- La₂Pd₄As₃Te (P4̄m2, #115): HSE06 hybrid DFT near-Fermi-level density of states (DOS, window half-width ≈ 0.4 eV) 0.374 states/eV per atom
- MgScIrNi (F4̄3m, #216), Fe_Ir, substitution level 1/8: N12 near-Fermi-level density of states (DOS, window half-width ≈ 0.4 eV) 0.517 states/eV per atom
- Pt₅SbSi (P4/mmm, #123): r2SCAN+rVV10+SOC near-Fermi-level density of states (DOS, window half-width ≈ 0.4 eV) 0.413 states/eV per atom
- HfNiGe (Pnma): HSE06 hybrid DFT near-Fermi-level density of states (DOS, window half-width ≈ 0.4 eV) 0.182 states/eV per atom
- body-centered cubic Au, Cr_Au, x_Cr = 6.25%: mBEEF near-Fermi-level density of states (DOS, window half-width ≈ 0.4 eV) 0.310 states/eV per atom, spin polarization ratio near the Fermi energy 19.26 %, M_tot per cell 4.347 Bohr magnetons, largest local spin magnetic moment μ_spin 3.929 Bohr magnetons
- SrPdIn (P6̄m2, #187): HSE06 hybrid DFT near-Fermi-level density of states (DOS, window half-width ≈ 0.4 eV) 0.527 states/eV per atom
- Sc₂Pd₂Ge₃ (Cmcm, #63): DFT-LDA near-Fermi-level density of states (DOS, window half-width ≈ 0.4 eV) 0.465 states/eV per atom
- Ta₃Nb₅N₈ (P6̄m2, #187), C_N (site 1 of 4), x_C = 12.5%: DFT-LDA near-Fermi-level density of states (DOS, window half-width ≈ 0.4 eV) 0.246 states/eV per atom
- TiNi₄Cu (F4̄3m, #216), Ag_Cu, substitution level 1/4: vdW-DF-C09 near-Fermi-level density of states (DOS, window half-width ≈ 0.4 eV) 0.761 states/eV per atom
- Ag₃BiSe₄ (P4̄3m, #215): N12 near-Fermi-level density of states (DOS, window half-width ≈ 0.4 eV) 0.641 states/eV per atom
- CsCl-type CoSi (Pm-3m), In substituting for Co, 3.12% In: r2SCAN meta-GGA near-Fermi-level density of states (DOS, window half-width ≈ 0.4 eV) 0.534 states/eV per atom, spin polarization ratio near the Fermi energy -58.07 %, M_tot per cell 25.32 Bohr magnetons, largest local spin magnetic moment μ_spin 0.949 Bohr magnetons
- Fe6CoPtNi4 (Cm): r2SCAN+rVV10 near-Fermi-level density of states (DOS, window half-width ≈ 0.4 eV) 0.741 states/eV per atom, spin polarization ratio near the Fermi energy -64.07 %, largest local spin magnetic moment μ_spin 3.033 Bohr magnetons